Calculated properties

A surface Ga atom (bonded to 3 As, and to F of the adsorbate; 0.4 Å below the adsorbate-free surface's top heavy atom) beside reacted XeF2 (split into Xe (with no bond to the surface), F (on Ga) and F (on As)) on clean In$_{0.5}$Ga$_{0.5}$As(110) slab (surface coverage 0.69 nm⁻²) was studied in PBEsol ΔSCF on r2SCAN+rVV10 geometries (remark: its lab check passed, but had no case like this; the alloy is an ordered stand-in; other products may be lower), where its Ga 2p3/2 binding energy shift relative to the substrate peak equals -0.13 eV.
The scandium-silicon pair (Sc$_{Si}$–Si$_{C}$) in 4H-SiC (P6$_3$mc, no. 186) (4H polytype, charge 0, spin 1/2, on the quasi-cubic site of C and the quasi-cubic site of Si, about C3v symmetry, nucleus: C with 4 Si at 1.87 to 1.90 Å, 3.22 Å from the atom with the most spin, mean of 3 alike) was studied in r2SCAN on HSE06 geometries (remark: in a test radical the isotropic part was over 25% off the all-electron value), where its carbon-13 contact hyperfine coupling equals 14.8 MHz and its dipolar ¹³C hyperfine coupling constant T (A∥ = a$_{iso}$ + 2T) equals 3.68 MHz.